Computed values

## clean (010) surface of β-Ga2O3, surface Ga atom (bonded to 4 O, and to N of the adsorbate; 0.2 Å below the adsorbate-free surface's top heavy atom) beside reacted SiMe2(NMe2)2 (split into C4H12NSi (on Ga and O) and C2H6N (on Ga)), coverage 0.73 per nm²
r2SCAN+rVV10 results
remark: the surface is metastable, as it has a lower form; other products may be lower
d_min(Ga–O): 1.80 Å
distance from Ga to its farthest bonded O neighbor: 2.03 Å
surface–adsorbate Ga–N bond length: 2.14 Å